| Crystal | Symmetry | Case | Functional | Remark | Result |
|---|---|---|---|---|---|
| tetragonal VTaO5 | P4/n, tetragonal | tungsten dopant on a tantalum site, substituted fraction x = 1/4 | HSE06 | - | calculated energy gap between occupied and unoccupied states 0.000 eV |
| orthorhombic In2AlRhY3Ge2 | Ama2, orthorhombic | - | PET-OMAD-S (machine-learned potential) | - | Voigt–Reuss–Hill shear modulus 49.44 GPa; Young's modulus (Voigt–Reuss–Hill average) 124.1 GPa; largest normal-mode wavenumber at the simulation cell's Brillouin-zone center 273.4 cm-1; mixing energy relative to Y3RhAl3Ge2 and Y3RhIn3Ge2 in the P-62m structure 4.040 meV per atom; Poisson's ratio (Hill) 0.255; vL (polycrystal) 4.668 km s⁻¹ |
| tetragonal AlPt2Ti | P4/mmm, tetragonal | - | r2SCAN | doubtful | lattice parameter c 7.257 angstrom |
| monoclinic Sc2C3N6 | C2/m, monoclinic | - | r2SCAN | - | formation enthalpy -0.86 eV per atom |
| trigonal Y3SeS2 | P-3m1, trigonal | neutral vacant yttrium site (next to 3 S and 3 Se), vs. pure elements, 24 atoms/cell | OFR2 | doubtful | formation energy E_f 0.79 eV |
| monoclinic ordered Hf1.75Ti1.25N4 | Pm, monoclinic | - | r2SCAN | - | formation enthalpy -1.73 eV per atom |
| orthorhombic PtWNb14 | Cmmm, orthorhombic | vanadium dopant on a niobium site (site 3 of 6), substituted fraction x = 1/28 | r2SCAN | - | substitution energy 0.30 eV |
| orthorhombic ordered Mg0.4Cd0.6S0.2Te0.8 | Imm2, orthorhombic | - | r2SCAN | - | effective mass of electrons 0.16 mₑ |